CuAu₂InO₆ (C2/c)
functional: r²SCAN+rVV10
calculated dE_g^dir/d ln V: 3.10 eV
bulk modulus (K): 62.0 GPa

BaSr₂(PO₄)₂ (R-3m)
functional: r2SCAN
calculated dE_g^dir/d ln V: -3.36 eV
bulk modulus (K): 90.7 GPa

Na₂Cu(CO₃)₂·3H₂O (P2₁/c)
functional: r²SCAN+rVV10
calculated dE_g^dir/d ln V: 1.84 eV
volume scaling exponent of the magnetic moment: 0.06
bulk modulus (K): 37.6 GPa

RbZn₄(BO₃)₃ (P2/c)
functional: r2SCAN
calculated dE_g^dir/d ln V: -1.65 eV
bulk modulus (K): 53.6 GPa

Ba₂MgBi₂ (Cmc2₁)
functional: r²SCAN+rVV10
calculated dE_g^dir/d ln V: -2.38 eV
bulk modulus (K): 28.7 GPa

BaLaNiRuO₆ (I-4)
functional: r²SCAN+U
calculated dE_g^dir/d ln V: -0.12 eV
volume scaling exponent of the magnetic moment: 0.13
bulk modulus (K): 161 GPa

zinc selenite (ZnSeO₃) (Pbca)
functional: r2SCAN
calculated dE_g^dir/d ln V: -1.66 eV
bulk modulus (K): 45.7 GPa

MgMnSe2 (R3m)
functional: r²SCAN+rVV10
calculated dE_g^dir/d ln V: -2.65 eV
volume scaling exponent of the magnetic moment: 0.15
bulk modulus (K): 52.7 GPa

CrBON (Pmc2₁)
functional: r2SCAN
calculated dE_g^dir/d ln V: -0.65 eV
volume scaling exponent of the magnetic moment: 1.02
bulk modulus (K): 179 GPa

C₄H₄CdN₄O₆ (P2₁/c)
functional: r²SCAN+rVV10
calculated dE_g^dir/d ln V: -0.34 eV
bulk modulus (K): 23.3 GPa

SrCo₄O₈ (C2/m)
functional: r²SCAN+U
calculated dE_g^dir/d ln V: 0.91 eV
volume scaling exponent of the magnetic moment: 1.44
bulk modulus (K): 93.6 GPa

bismuth orthoniobate (BiNbO₄) (Cmc2₁)
functional: r2SCAN
calculated dE_g^dir/d ln V: 0.47 eV
bulk modulus (K): 70.7 GPa

CdCON₂H₄Cl₂ (P-1)
functional: r²SCAN+rVV10
calculated dE_g^dir/d ln V: -0.87 eV
bulk modulus (K): 16.1 GPa

SrB₂S₄ (R-3)
functional: r2SCAN
calculated dE_g^dir/d ln V: 2.38 eV
bulk modulus (K): 24.1 GPa

Ba₂LaNbO₆ (Fm-3m)
functional: r2SCAN
calculated dE_g^dir/d ln V: -2.83 eV
bulk modulus (K): 134 GPa

beta-manganese(IV) oxide (P4₂/mnm)
functional: r²SCAN+U
calculated dE_g^dir/d ln V: -4.33 eV
volume scaling exponent of the magnetic moment: 0.50
bulk modulus (K): 249 GPa
measured: bulk modulus = 260 GPa (pyrolusite, isothermal)

ZrSnS4 (Pmn21)
functional: r²SCAN+rVV10
calculated dE_g^dir/d ln V: 3.28 eV
bulk modulus (K): 26.5 GPa

Ca₃C₃S (P1)
functional: r2SCAN
calculated dE_g^dir/d ln V: 0.78 eV
bulk modulus (K): 63.8 GPa

Cs2Li3I5 (C2/m)
functional: r²SCAN+rVV10
calculated dE_g^dir/d ln V: -1.89 eV
bulk modulus (K): 14.1 GPa

Gd₃YO₆ (Cmc2₁)
functional: r2SCAN
calculated dE_g^dir/d ln V: 0.45 eV
volume scaling exponent of the magnetic moment: 0.02
bulk modulus (K): 132 GPa

C₁₆H₁₆CdN₆O₈ (P-1)
functional: r²SCAN+rVV10
calculated dE_g^dir/d ln V: -0.98 eV
bulk modulus (K): 20.6 GPa

SrSc₂Si₃O₁₀ (P2₁/m)
functional: r2SCAN
calculated dE_g^dir/d ln V: -3.38 eV
bulk modulus (K): 116 GPa

MnP2O6 (C2/c)
functional: r²SCAN+U
calculated dE_g^dir/d ln V: 0.44 eV
volume scaling exponent of the magnetic moment: 0.02
bulk modulus (K): 75.4 GPa

Au₃TaTe₄ (P-43m)
functional: r²SCAN+rVV10
calculated dE_g^dir/d ln V: 0.32 eV
bulk modulus (K): 32.4 GPa